| compound | system | theory | remark | shortest bond from adsorbate In to surface O [Å] | shortest bond from adsorbate O to surface Ga [Å] | shortest bond from adsorbate C to surface Ga [Å] | shortest bond from adsorbate C to surface O [Å] | largest change in In-O bond length on adsorption [Å] | largest change in C-O bond length on adsorption [Å] |
|---|---|---|---|---|---|---|---|---|---|
| In(acac)3 adsorbed on bare β-Ga2O3(010) | coverage 0.49 per nm², intact | r²SCAN+rVV10 | partly dissociated, with a bond stretched by over 18%; the surface is metastable, as it has a lower form | 2.13 | 1.90 | 2.04 | 1.46 | 1.428 | 0.166 |